{"compound": "SiH3CH3/CoSi2(111) (Si-terminated, Si precoverage 16.1 nm⁻²)", "system": "1.12 nm² cell", "method": "rev-vdW-DF2", "remark": "this method missed its lab check on clean surfaces", "binding energy to the surface (negative if bound) [eV]": -0.26, "adsorption energy relative to that on the clean surface (positive = destabilized) [eV]": 0.02}
{"compound": "hydroxyl-terminated alpha-Al2O3(0001) with 5.1 terminal and 5.1 bridging OH groups per square nanometer", "system": "C atom (bonded to H, N and C; one of 2 alike) of intact adsorbed pyridine, coverage 0.73 per nm²", "method": "PBEsol ΔSCF on r2SCAN+rVV10 geometries", "remark": "not checked against measurements; a bond of the surface opens", "core-level C 1s binding-energy shift relative to C bonded to H, N and C in gaseous pyridine [eV]": 0.63}
{"compound": "the aqueous cleavage of the Si-O bond of Si(NH2)(OH)2-OSiH3 (a cluster model of silicon oxynitride) by HO2⁻ (keeping its O-O bond)", "system": "3 further explicit waters, etchant at 1 mol/L, associative path", "method": "ωB97M-V/SMD//B3LYP-D4", "remark": "this method missed its lab check", "Gibbs energy change ΔG for forming the prereaction complex from the separated reactants at 25 °C [kJ mol⁻¹]": -4.8, "Gibbs energy of activation for TS1 measured from the separated reactants (Si-O formation and H transfer, 25 °C) [kJ mol⁻¹]": 40.0, "ΔG(INT1, adduct) at 25 °C relative to separated reactants [kJ mol⁻¹]": 6.0, "G_rel of the 2nd TS (H transfer, 25 °C, reference: reactants at infinite separation) [kJ mol⁻¹]": 20.8, "ΔG(IM2) relative to isolated reactants (adduct, T = 25 °C) [kJ mol⁻¹]": -2.4, "free energy of the Si–O bond-forming transition state TS3 relative to the isolated reactants at 25 °C [kJ mol⁻¹]": 30.3}
{"compound": "(-111) surface of monoclinic HfO2, originally clean, then Cl-substituted (O replaced by 2 Cl, 3.1 per nm²)", "system": "recoil ejection of Hf from the surface, kick along the outward normal to the Hf atom, which has 5 Hf-O and 1 Hf-Cl bonds to the surface and lies 2.63 Å below the highest atom, 1.31 nm² cell at 0 K, one trajectory after a recoil of 22.56 eV", "method": "r2SCAN molecular dynamics", "remark": "may be off, as the trajectory didn't conserve energy well", "polar angle of the HfO2 flight direction upon escape from the surface [°]": 62, "lateral KE of the ejected HfO2 as it comes clear [eV]": 1.52, "internal (rotational + vibrational) kinetic energy of the ejected HfO2 as it comes clear [eV]": 0.64, "kinetic energy E_k of the slab as the HfO2 comes free of the surface [eV]": 4.66, "largest slab-atom displacement at the moment the ejected HfO2 comes clear [angstrom]": 3.53}
{"compound": "A-type La2O3", "system": "hafnium–hafnium defect pair (HfLa–HfLa), charge -1, spin 1/2, about C1 symmetry, nucleus: La with 7 O at 2.37 to 3.10 Å, with the most spin", "method": "r2SCAN on HSE06 geometries", "remark": "this charge is never the stable one; the cell is far too small for this state", "spin-up minus spin-down electron count in the atom's Voronoi cell [electrons]": 0.137}
{"compound": "reaction Al(C2H5)2(EtCp)* → Al(C2H5)2* + (EtCp)* on Al-terminated NiAl(100)", "method": "harmonic transition-state theory on RPBE//rev-vdW-DF2", "remark": "an adsorbate's ring lies on the surface, and has nearly left its metal", "log10(k_f/s⁻¹) at 200 °C": 7.1, "log10(k_f/s⁻¹) at 300 °C": 8.2, "log10(k_f/s⁻¹) at 400 °C": 9.0}
{"compound": "conversion of Rh(acac)(CO)2* to co-adsorbed Rh(CO)2* and acac* on Rh(211) covered beforehand with 5.6 CH3 per nm²", "system": "1.78 nm² cell, acac: acetylacetonate", "method": "RPBE//rev-vdW-DF2", "remark": "the reactant is unbound in this method, so this means little", "E_a from the adsorbed reactant [eV]": 0.28}
{"compound": "amorphous indium gallium oxide with an atomic In:Ga ratio of 3:1", "system": "O atom (bonded to 2 In and 1 Ga; 2.87 Å from the defect) at interstitial H (charge -1; as H on metal; nearest metals In at 1.8 Å, In at 1.9 Å, Ga at 2.8 Å, In at 3.1 Å and In at 3.4 Å)", "method": "HSE06 on r2SCAN geometries", "remark": "such values missed their lab check; a learned potential made the glass; usually not the lowest form at this charge", "C_Q (e²qQ/h) of ¹⁷O [MHz]": 6.15}
{"compound": "GaN(10-10) with OH singly capping each uppermost Ga and H singly capping each uppermost N, 1.0 OH per nm² of which are substituted by F", "system": "reaction OH(surface) + HF(g) → F(surface) + H2O(g), 0.99 nm² cell", "method": "rev-vdW-DF2//r2SCAN+rVV10", "remark": "not checked against measurements", "cumulative average reaction energy up to this coverage, starting from zero [eV]": -0.22}
{"compound": "Cu(100) with no preadsorbed species", "system": "band of the Cu-O stretch of O bonded to Cu and Mo (one mode per cell) at the reacting site after the step MoO2Cl2 → MoO2Cl* + Cl*, 1.0 nm² cell", "method": "rev-vdW-DF2", "remark": "such values missed their lab check in r2SCAN+rVV10; the product may have lower forms", "harmonic frequency ω [cm⁻¹]": 288}
{"compound": "diamond (C)", "system": "substitutional beryllium atom (BeC), charge +1, 3 unpaired electrons, no free-carrier scattering, 1e20 defects/cm³", "method": "PBEsol (partly with r2SCAN force constants) + T-matrix and Boltzmann transport", "remark": "the same calculation in r2SCAN missed its lab check on dopants that give free carriers; leaves out scattering by the defect's spin or reorientation; from a small supercell, whose images affect the defect strongly", "lattice thermal conductivity at 300 K with defect scattering from the mass difference only [W m⁻¹ K⁻¹]": 2160, "LTC at 300 K with the defect modelled solely by changes in interatomic force constants [W m⁻¹ K⁻¹]": 851}
{"compound": "H-containing Si vacancy near the interface of HfSiO4 on (001) Si", "system": "3.1 Å into the Si from interface 1, the upper (001) face of Si against HfSiO4", "method": "DFT-HSE06", "remark": "one site in one model", "total spin magnetic moment (q = 0) [Bohr magnetons]": 1, "shortest bond length of the H atom, to Si, charge state 0 [angstrom]": 1.508, "Q(H) from IAO analysis, charge state 0 [e]": -0.09, "Hirshfeld spin on the main spin-bearing atom, Si, q = 0 [Bohr magnetons]": 0.45}